{"compound": "Si2CN4", "space_group": "Aea2, No. 41", "system": "Ag-on-Si substitution (AgSi)", "method": "HSE06 hybrid DFT", "most positive stable charge [e]": 2, "lowest stable charge state q [e]": -3}
{"compound": "ordered Ga0.25Al0.75P", "space_group": "P-43m, No. 215", "system": "interstitial O (O_i), atomically ordered alloy", "method": "HSE06 hybrid DFT", "remark": "a lower state may be missing; this method missed its lab check", "most positive stable charge [e]": 0.00, "lowest stable charge state q [e]": -2}
{"compound": "α-quartz GeO2", "system": "interstitial Pd (Pd_i)", "method": "HSE06 hybrid DFT", "remark": "a lower state may be missing; this method missed its lab check", "most positive stable charge [e]": 3, "lowest stable charge state q [e]": -1}
{"compound": "zinc-blende GaSb", "space_group": "F-43m", "system": "Rh on Ga's site", "method": "DD-RSH-CAM", "remark": "a lower state may be missing", "most positive stable charge [e]": 0.00}
{"compound": "ordered In0.25Al0.75As", "space_group": "P-43m, No. 215", "system": "Cu-on-Al substitution (CuAl), atomically ordered alloy", "method": "DD-RSH-CAM", "remark": "this method missed its lab check", "most positive stable charge [e]": 0.00, "lowest stable charge state q [e]": -2}
{"compound": "galena (PbS)", "space_group": "Fm-3m", "system": "B on S's site", "method": "HSE06 hybrid DFT", "remark": "a charge may not be stable; a further charge may be stable; this method missed its lab check", "most positive stable charge [e]": 3, "lowest stable charge state q [e]": -3}
{"compound": "rhombohedral LaAlO3", "space_group": "R-3c, No. 167", "system": "interstitial Ar (Ar_i)", "method": "DD-RSH-CAM", "remark": "the carriers may be the host's own; a lower state may be missing; this method missed its lab check", "most positive stable charge [e]": 2, "lowest stable charge state q [e]": 0.00}
{"compound": "ordered Mg0.25Zn0.75Se", "space_group": "P-43m, No. 215", "system": "Sb-on-Mg substitution (SbMg), atomically ordered alloy", "method": "HSE06 hybrid DFT", "remark": "a charge may not be stable", "most positive stable charge [e]": 3, "lowest stable charge state q [e]": -1}
{"compound": "BiSbTe3", "space_group": "P2/m, No. 10", "system": "Ge-on-Te substitution (GeTe), ordered alloy, Wyckoff 2n, coordinated by 1 Sb and 2 Bi at an average distance of 3.04 Å", "method": "DD-RSH-CAM", "remark": "a further charge may be stable; this method missed its lab check", "most positive stable charge [e]": 0.00, "lowest stable charge state q [e]": -2}
{"compound": "rhombohedral Bi2Se3", "system": "interstitial Ti (Ti_i)", "method": "r2SCAN+rVV10 with HSE06 band edges", "remark": "a lower state may be missing; a charge may not be stable; a further charge may be stable; this method missed its lab check", "most positive stable charge [e]": 4}
{"compound": "InAlP2", "space_group": "P-4m2", "system": "Cu on Al's site", "method": "r2SCAN with HSE06 band edges", "remark": "a charge may not be stable; this method missed its lab check", "most positive stable charge [e]": 1}
{"compound": "luzonite Ga0.75Al0.25As", "space_group": "P-43m, No. 215", "system": "Be-on-Ga substitution (BeGa), atomically ordered alloy", "method": "r2SCAN with HSE06 band edges", "remark": "this method missed its lab check", "most positive stable charge [e]": 0.00, "lowest stable charge state q [e]": -1}
{"compound": "cubic SrTiO3", "space_group": "Pm-3m", "system": "Al on Ti's site", "method": "r2SCAN with HSE06 band edges", "remark": "a further charge may be stable; this method missed its lab check", "most positive stable charge [e]": 1, "lowest stable charge state q [e]": -1}
{"compound": "ordered Ga0.75Al0.25P", "space_group": "P-43m, No. 215", "system": "Zn-on-Al substitution (ZnAl), atomically ordered alloy", "method": "DD-RSH-CAM", "remark": "this method missed its lab check", "most positive stable charge [e]": 0.00, "lowest stable charge state q [e]": -1}
{"compound": "MgZn7Se8", "space_group": "F-43m", "system": "Pt on Zn's site, an ordered alloy, on the 4b site with 4 Se neighbours at a mean 2.47 Å", "method": "HSE06 hybrid DFT", "most positive stable charge [e]": 1}
{"compound": "ordered Ga0.875Al0.125As", "space_group": "F-43m, No. 216", "system": "Mn-on-Al substitution (MnAl), atomically ordered alloy", "method": "r2SCAN with HSE06 band edges", "remark": "a further charge may be stable; this method missed its lab check", "most positive stable charge [e]": 0.00, "lowest stable charge state q [e]": -1}
{"compound": "rhombohedral BaTiO3", "space_group": "R3m, No. 160", "system": "interstitial Pd (Pd_i)", "method": "DD-RSH-CAM", "remark": "a lower state may be missing; a further charge may be stable; this method missed its lab check", "most positive stable charge [e]": 4, "lowest stable charge state q [e]": 0.00}
{"compound": "tetragonal perovskite PbTiO3", "system": "interstitial Ar (Ar_i)", "method": "r2SCAN with HSE06 band edges", "remark": "the carriers may be the host's own; a lower state may be missing; a charge may not be stable; the guest may have taken a host atom's site; a further charge may be stable", "most positive stable charge [e]": 4, "lowest stable charge state q [e]": 0.00}
{"compound": "B3 AlP", "system": "Sr-on-Al substitution (SrAl)", "method": "DD-RSH-CAM", "remark": "this method missed its lab check", "most positive stable charge [e]": 1, "lowest stable charge state q [e]": -1}
{"compound": "YAG (Y3Al5O12)", "space_group": "Ia-3d", "system": "P on O's site", "method": "r2SCAN with HSE06 band edges", "remark": "a further charge may be stable; this method missed its lab check", "most positive stable charge [e]": 7}
{"compound": "boron nitride (BN)", "space_group": "F-43m", "system": "Er incorporated on the B sublattice", "method": "DD-RSH-CAM", "most positive stable charge [e]": 1, "lowest stable charge state q [e]": 0.00}
{"compound": "Al8SbAs7", "space_group": "F-43m", "system": "Br on As's site, an ordered alloy, on the 24g site with 4 Al neighbours at a mean 2.47 Å", "method": "DD-RSH-CAM", "most positive stable charge [e]": 2, "lowest stable charge state q [e]": 0.00}
{"compound": "YAl3N4", "space_group": "Cm, No. 8", "system": "Re-on-Al substitution (ReAl), ordered-alloy cell, site 2a, N coordination number 4, mean interatomic distance to these N atoms 1.96 Å", "method": "HSE06 hybrid DFT", "most positive stable charge [e]": 4}
{"compound": "ordered Mg0.5Zn0.5Se", "space_group": "P-4m2, No. 115", "system": "F-on-Se substitution (FSe), atomically ordered alloy", "method": "HSE06 hybrid DFT", "remark": "this method missed its lab check", "most positive stable charge [e]": 1, "lowest stable charge state q [e]": -1}